DFT results

At the EAM (force field) level, CoPdNi intermetallic (Imm2) shows a shear modulus (Hill average) of 52.79 GPa, a Young's modulus (Hill average) of 143.0 GPa, a Poisson's ratio (Hill average) of 0.354, a longitudinal speed of sound in a polycrystal of 4.852 km/s, a transverse speed of sound in a polycrystal of 2.307 km/s and an elastic Debye temperature of 332.9 K.
At the PET-OMat-S (machine-learned potential) level, Sr2GaSiAs (P21/m) shows a shear modulus (Hill average) of 17.60 GPa, a Young's modulus (Hill average) of 44.98 GPa, a Poisson's ratio (Hill average) of 0.278, a longitudinal speed of sound in a polycrystal of 3.830 km/s, a transverse speed of sound in a polycrystal of 2.124 km/s and an elastic Debye temperature of 227.7 K.
At the PET-MAD-S 1.6 (machine-learned potential) level, Ti3NbC2N2 (R-3m) shows a shear modulus (Hill average) of 166.9 GPa, a Young's modulus (Hill average) of 411.7 GPa, an elastic constant C11 of 473.1 GPa, an elastic constant C12 of 143.4 GPa, an elastic constant C13 of 162.8 GPa and an elastic constant C33 of 433.8 GPa.
At the SevenNet-l3i5 (machine-learned potential) level, Sc5Co4Pb intermetallic (P4/mmm) shows a shear modulus (Hill average) of 24.46 GPa, a Young's modulus (Hill average) of 67.99 GPa, an elastic constant C11 of 167.5 GPa, an elastic constant C12 of 78.64 GPa, an elastic constant C13 of 74.98 GPa and an elastic constant C33 of 137.7 GPa.
According to SevenNet-l3i5 (machine-learned potential), TaIr3Ga2 (P4/mmm) (at 5 GPa) has a shear modulus (Hill average) of 33.80 GPa, a Young's modulus (Hill average) of 96.76 GPa, an elastic constant C11 of 324.6 GPa, an elastic constant C12 of 185.0 GPa, an elastic constant C13 of 196.3 GPa and an elastic constant C33 of 309.9 GPa.
At the MACE-MPA-0 (machine-learned potential) level, the barium lead tin oxide BaPbSn2O6 (P4/mmm) shows a shear modulus (Hill average) of 79.00 GPa, a Young's modulus (Hill average) of 198.8 GPa, an elastic constant C11 of 241.8 GPa, an elastic constant C12 of 85.83 GPa, an elastic constant C13 of 82.45 GPa and an elastic constant C33 of 248.3 GPa.
At the MACE-MPA-0 (machine-learned potential) level, Rh5Pt3 intermetallic (I-4m2) shows a shear modulus (Hill average) of 114.4 GPa, a Young's modulus (Hill average) of 299.9 GPa, an elastic constant C11 of 373.0 GPa, an elastic constant C12 of 210.7 GPa, an elastic constant C13 of 209.1 GPa and an elastic constant C33 of 370.3 GPa.
According to SevenNet-l3i5 (machine-learned potential), the calcium indium manganese sulfide Ca2In3MnS8 (R-3m) has a shear modulus (Hill average) of 8.96 GPa, a Young's modulus (Hill average) of 25.51 GPa, an elastic constant C11 of 83.98 GPa, an elastic constant C12 of 51.01 GPa, an elastic constant C13 of 38.55 GPa and an elastic constant C33 of 81.32 GPa.
According to MEAM (force field), Cr3FeCo4 intermetallic (I4/mmm) has a shear modulus (Hill average) of 49.31 GPa, a Young's modulus (Hill average) of 136.8 GPa, a Poisson's ratio (Hill average) of 0.387, a longitudinal speed of sound in a polycrystal of 5.716 km/s, a transverse speed of sound in a polycrystal of 2.453 km/s and an elastic Debye temperature of 367.4 K.
At the r2SCAN level, Rb3KCd2Pb2 (Pm) shows a shear modulus (Hill average) of 6.81 GPa, a Young's modulus (Hill average) of 17.41 GPa, a Poisson's ratio (Hill average) of 0.278, a longitudinal speed of sound in a polycrystal of 2.188 km/s and a transverse speed of sound in a polycrystal of 1.214 km/s.
According to MACE-MPA-0 (machine-learned potential), CoMo11 intermetallic (Immm) has a shear modulus (Hill average) of 97.42 GPa, a Young's modulus (Hill average) of 261.9 GPa, a Poisson's ratio (Hill average) of 0.344, a longitudinal speed of sound in a polycrystal of 6.386 km/s, a transverse speed of sound in a polycrystal of 3.114 km/s and an elastic Debye temperature of 419.1 K.
At the MACE-MPA-0 (machine-learned potential) level, the mercury magnesium oxide HgMg4O5 (I4/mmm) shows a shear modulus (Hill average) of 63.09 GPa, a Young's modulus (Hill average) of 160.5 GPa, an elastic constant C11 of 262.0 GPa, an elastic constant C12 of 68.51 GPa, an elastic constant C13 of 72.88 GPa and an elastic constant C33 of 143.4 GPa.